H/Si(111) (initially one H atop each surface Si) with 5.2 × 10¹⁴ cm⁻² of added HF, recoil ejection of F from the surface, momentum imparted along the outward normal to the topmost atom, F, held to the surface by 1 F-Si bond, 1.15 nm² surface cell at 0 K by r2SCAN molecular dynamics (remark: this method missed its lab check on differences between elements' cohesive energies; from the kinematics of one elastic head-on hit from behind, so not a sputtering threshold) -> E_min for He ions to deliver the threshold recoil 14.8 eV, E_min for Ne ions to deliver the threshold recoil 8.52 eV, E_min for Ar ions to deliver the threshold recoil 9.74 eV, E_min for Kr ions to deliver the threshold recoil 14.1 eV, E_min for Xe ions to deliver the threshold recoil 19.3 eV, threshold electron energy for knock-on ejection 69.0 keV